Computed values

a free-standing (1̄11) slab of monoclinic (P21/c) ZrO₂ with 6 cation layers (with 2 H2O taken up on each face, doped with 1 Si for Zr per 44 Å² cell, dopants in the outermost cation layer) was studied in LDA on r2SCAN+rVV10 geometries (remark: the same calculation in r2SCAN+rVV10 missed its lab check; includes a lasting rearrangement of the host), where its E_seg (vs. middle of the slab, negative = favorable) equals -1.647 eV per Si.

Within one-shot HSE06 on r2SCAN+rVV10 orbitals and geometries, a free-standing (1̄11) slab of monoclinic (P21/c) HfO₂ with 6 cation layers (with 2 H2O taken up on each face, doped with 1 Si for Hf per 44 Å² cell, dopants in the outermost cation layer) (remark: the same calculation in r2SCAN+rVV10 missed its lab check; includes a lasting rearrangement of the host) is found to have an E_seg (vs. middle of the slab, negative = favorable) of -1.385 eV per Si.

a Pca2_1 Hf₀.₅Zr₀.₅O₂ (111) slab in vacuum (6 cation layers) (polar axis c, Hf and Zr in alternate planes, with 1 × (OH⁻ added on the positive face and H⁺ added on the negative face), doped with 1 Si for Hf per 45 Å² cell, dopants in the outermost cation layer at the polarization's positive face) was studied in one-shot HSE06 on r2SCAN+rVV10 orbitals and geometries (remark: the same calculation in r2SCAN+rVV10 missed its lab check), where its E_seg (vs. middle of the slab, negative = favorable) equals -1.433 eV per Si.

anatase TiO₂ (101) (bulk I41/amd, free-standing slab, 6 cation layers) (2×1 lateral cell (39 Å²), no adsorbates, 1 substitutional Si at Ti sites, dopants in cation layer 1 from the surface) was studied in LDA on r2SCAN+rVV10 geometries (remark: the same calculation in r2SCAN+rVV10 missed its lab check), where its E_seg (vs. middle of the slab, negative = favorable) equals 0.156 eV per Si.